At the DD-PBE0 on HSE06 geometries level, interstitial Li in α-quartz SiO2 [P3221] (charge 0, spin 1/2, about C1 symmetry, nucleus: Si with 4 O at 1.65 to 1.76 Å, with the most spin) (remark: this charge is never the stable one; its structure isn't quite that of the measured centre) shows a net spin on the atom (in its Voronoi cell) of 0.532 electrons.

At the ωB97M-V//ωB97X-D3(BJ) level, an intermediate in the homogeneous gas-phase conversion of RhF6 and HI into RhF5I and HF via protolysis (quartet, whose only reacting bonds are the old Rh-F and the new H-F) (remark: not checked against measurements) shows an enthalpy at 298 K relative to the separated reactants of -290.2 kJ/mol.

According to RPBE on rescaled PBEsol geometries, the (6 -1 1) surface of AlRu [Pm-3m, No. 221] (unreconstructed, vicinal to Al-ended (100), third lowest-energy edge termination in PBEsol at midway chemical potentials, whose least coordinated atom is Al with 7 neighbours, with 1 fewer Al atom per period than the crystal and its terraces would have) (remark: not checked against measurements) has a surface energy (chemical potentials midway between the pure elements' limits) of 1.66 J/m².

At the CCSD(T)//ωB97X-D3(BJ) level, gaseous SH(OiPr) (name: hydrido(isopropoxo)sulfur) (remark: not checked against measurements) shows a vertical ionization energy of 9.35 eV, an adiabatic electron affinity of 0.27 eV and an anion vertical detachment energy of 2.29 eV.

According to rev-vdW-DF2//r²SCAN+rVV10, the reaction Si-H* + MoOF4 → Si-(MoOF4·H)* on Si(100)-(2×1), with one H on each dimer atom (1.18 nm² cell) (remark: r2SCAN+rVV10 missed its lab check on barriers) has a transition-state energy (relative to the separated reactants) of 0.64 eV.

At the RPBE on rescaled PBEsol geometries level, a free-standing 0.64 nm thick (10-10) film of Co [P63/mmc] (6 atomic layers, both faces Co-terminated and cut 0.71 Å above the next layer) (remark: this method missed its lab check on elements' work functions) shows a work function of 4.51 eV.

According to r2SCAN, one N atom replacing one O atom in amorphous In-Ga oxide (In:Ga atomic ratio 1:2) (for E_F at the conduction band minimum and ½N2 and ½O2 reservoirs, at the oxygen site formerly bound to gallium at 1.87, 1.88 and 2.04 Å) (remark: a learned potential made the glass; not checked against measurements, and a related check on crystals missed; a single hole may be bound too weakly; one site in one model) has a formation energy (charge 0) of 4.30 eV.

According to HSE06 on r²SCAN geometries, an O atom (bonded to 3 In; 2.85 Å from the defect) at interstitial H (charge -1; as H on metal; nearest metals Ga at 1.6 Å, In at 2.2 Å, Zn at 3.5 Å, Zn at 3.8 Å and In at 4.0 Å) in amorphous InGaZnO4 of low density (4.75 g/cm³) (remark: such values missed their lab check; a learned potential made the glass; usually not the lowest form at this charge) has a quadrupole coupling C_Q of ¹⁷O of 3.71 MHz.

According to r2SCAN, slip by 1/2[1-10] on (110) in HfN [Fm-3m, No. 225] (2% biaxial compressive strain in the plane) (remark: not checked against measurements) has a unstable stacking fault energy (relaxed only along the normal) of 1387 mJ/m², a fraction of the slip at the energy's maximum (relaxed only along the normal) of 0.33 and a greatest restoring stress (relaxed only along the normal) of 25.32 GPa.

At the RPBE level, a regular Si-O bond near the interface of SiO2 on the polar faces of 4H-SiC (0.1 Å into the amorphous SiO2 from interface 1, the Si face, (0001), of 4H-SiC against SiO2, total charge 0, reaction: Si-O + H2O → Si-OH + H-O) (remark: one path at one site in one model; the bonds that change differ from those named; more than one step, with one saddle converged; not checked against measurements) shows an energy of the transition state relative to the neutral site alone and H2O in the gas of 3.00 eV.

According to optB88-vdW//rev-vdW-DF2, CH3CH(CH)NC(CH3)NCH(CH3)CH3* → CH3CH(CH3)NC(CH3)N* + CH3CHCH* on Al/Co-terminated CoAl(110) (remark: the same calculation in rev-vdW-DF2 missed its lab check; the program warned about an electronic state) has an activation barrier from the adsorbed reactant of 0.83 eV.

According to HSE06 on r²SCAN geometries, GaAs (F-43m) with a substitutional oxygen concentration of 1.4×10²¹ cm⁻³ (6.25% of the arsenic sublattice) (periodic dopants in charge state q = 0, undoped lattice parameters from r2SCAN, w/o SOC) (remark: not checked against measurements) has a theoretical band gap of the undoped host of 1.300 eV.